Computed values

According to r²SCAN, the Sb$_{\mathrm{Si}}$–F$_{\mathrm{i}}$ pair in zinc-blende SiGe in F-43m (an ordered alloy, charge 0, Cs symmetry, local vibrational mode: the 2nd highest of 5 found about its light atoms, mostly of atoms other than the defect's F) (remark: the defect has a further local mode, which wasn't calculated) has a squared amplitude of the normalized mass-weighted eigenvector on a Si atom 1.84 Å from the defect F of 0.39, a mode kinetic energy fraction on the larger contributor of 2 nearby Ge atoms of 0.05 and a fractional contribution of a nearby germanium atom to the kinetic energy of the mode (lesser of 2 such contributions) of 0.04.
At the r²SCAN level, the P$_{\mathrm{Si}}$–N$_{\mathrm{i}}$ pair in 4H-SiC (4H polytype, charge +1, C1 symmetry, local vibrational mode: the 2nd highest of 4, mainly a stretch of C-P) shows a squared amplitude of the normalized mass-weighted eigenvector on a C atom 1.36 Å from the defect N of 0.78, a fraction of the mode's kinetic energy localized on the defect's P atom of 0.11 and a kinetic energy fraction of the mode localized on a Si atom near the defect of 0.08.
According to r²SCAN, B on Si's site in Si2N2O in Cmc21 (charge +1, C1 symmetry, local vibrational mode: the 3rd highest of 3, in a phonon gap) has a fraction of the mode's kinetic energy on one N atom 1.58 Å from the defect B atom of 0.40, a fraction of the mode's kinetic energy on one N atom 1.64 Å from the defect B atom of 0.19, a fraction of the mode's kinetic energy localized on the defect's B atom of 0.11 and a fraction of the mode's kinetic energy on one N atom 1.59 Å from the defect B atom of 0.10.
At the r²SCAN level, O on Se's site next to a vacancy of W in 2H-WSe2 in P63/mmc (2H polytype, at the measured lattice, charge -2, C1 but nearly Cs symmetry, local vibrational mode: the 3rd highest of 3) (remark: the ground state's spin is unsure; may lie within the host's longitudinal optical band) shows a fraction of the mode's kinetic energy localized on the defect's O atom of 0.80, a squared amplitude of the normalized mass-weighted eigenvector on a W atom 1.96 Å from the defect O of 0.04, a squared amplitude of the normalized mass-weighted eigenvector on a W atom 1.94 Å from the defect O of 0.03 and an angle of the mode eigenvector to the crystallographic c axis at the defect's oxygen atom of 55 °.
According to r²SCAN, the V$_{\mathrm{O}}$–H$_{\mathrm{i}}$ pair in C-type Y$_{2}$O$_{3}$ (charge -1, C1 symmetry, local vibrational mode: the highest of 3) has a fraction of the mode's kinetic energy localized on the defect's H atom of 0.98 and an angle between ⟨111⟩ and the displacement of the defect H atom of 15 °.
At the r²SCAN level, the B$_{\mathrm{Ga}}$–Be$_{\mathrm{i}}$ pair in α-GaN (charge 0, C1 but nearly Cs symmetry, local vibrational mode: the highest of 13, mainly a stretch of N-B) shows a fraction of the mode's kinetic energy localized on the defect's B atom of 0.59, a fraction of the mode's kinetic energy on one N atom 1.43 Å from the defect B atom of 0.36, a fraction of the mode's kinetic energy localized on the defect's Be atom of 0.03 and an angle of the mode eigenvector to the crystallographic c axis at the defect's boron atom of 8 °.
At the r²SCAN level, the C$_{\mathrm{O}}$–V$_{\mathrm{O}}$ pair in alpha-Al$_{2}$O$_{3}$ (charge -1, C1 symmetry, local vibrational mode: the 2nd highest of 2) (remark: may lie within the host's longitudinal optical band) shows a fraction of the mode's kinetic energy localized on the defect's C atom of 0.68, a fraction of the mode's kinetic energy on one Al atom 1.88 Å from the defect C atom of 0.10, a fraction of the mode's kinetic energy on one Al atom 1.91 Å from the defect C atom of 0.03 and an angle of the mode eigenvector to the crystallographic c axis at the defect's carbon atom of 61 °.
At the r²SCAN level, the N$_{\mathrm{O}}$–Li$_{\mathrm{i}}$ pair in B4 ZnO (charge 0, Cs symmetry, local vibrational mode: the 3rd highest of 6, mainly a stretch of Zn-N) (remark: may lie within the host's longitudinal optical band) shows a fraction of the mode's kinetic energy localized on the defect's N atom of 0.77, a squared amplitude of the normalized mass-weighted eigenvector on a Zn atom 1.95 Å from the defect N of 0.03 and an angle of the mode eigenvector to the crystallographic c axis at the defect's nitrogen atom of 15 °.